First-principles data

According to r²SCAN, NdRu2Si2 [I4/mmm, tetragonal] (plane: (0 0 1), along: 1 0 0) has an ideal shear strength of the (001) planes along a of 12.8 GPa and a shear strain at the peak stress of 20 %.